According to r²SCAN, RbAg$_3$Au$_2$ [Cmmm, no. 65] has a ΔH$_f$ of -0.11 eV per atom.
According to r²SCAN, CaCoO$_2$ [R$\bar{3}$m, no. 166] has a ΔH$_f$ of -2.09 eV per atom.
At the r²SCAN level, Mo$_8$O$_{15}$N [P1, no. 1] shows a ΔH$_f$ of -1.99 eV per atom.
According to r2SCAN+rVV10, Li2CdTe2 [P3m1] has a ΔH$_f$ of -0.88 eV per atom.
According to r²SCAN, Ti$_8$ON$_4$ [P$\bar{4}$m2, no. 115] has a ΔH$_f$ of -1.70 eV per atom.
According to r²SCAN, Sc$_3$TiRh$_4$SbTe$_3$ [P$\bar{4}$3m, no. 215] has a ΔH$_f$ of -1.12 eV per atom.
At the r²SCAN level, ScPtAs [F$\bar{4}$3m, no. 216] shows a ΔH$_f$ of -1.26 eV per atom.
According to HSE, GaSe [Fd-3m] has a ΔH$_f$ of -0.61 eV per atom. When GaSe (phase not stated) is measured, the formation enthalpy is -38.5 kcal/mol (298 K).
According to r²SCAN, SiPN$_3$ [Pna2$_1$, no. 33] has a ΔH$_f$ of -0.80 eV per atom.
At the r²SCAN level, NaLa8LuSi6O26 [P3] shows a ΔH$_f$ of -3.52 eV per atom.
According to r2SCAN+U, V$_2$Mo$_2$O$_{11}$ [C2, no. 5] has a ΔH$_f$ of -2.06 eV per atom.
According to r²SCAN, InNbO4 [P2/c] has a ΔH$_f$ of -2.51 eV per atom.
According to r²SCAN, MgHg3As16 [P1] has a ΔH$_f$ of -0.04 eV per atom.
At the r²SCAN level, YAl$_3$O$_6$ [C2/c, no. 15] shows a ΔH$_f$ of -3.45 eV per atom.
At the r²SCAN level, Re$_2$OsIr [Pmm2, no. 25] shows a ΔH$_f$ of -0.22 eV per atom.
At the r2SCANh level, Ta3SiO6 [R-3] shows a ΔH$_f$ of -2.58 eV per atom.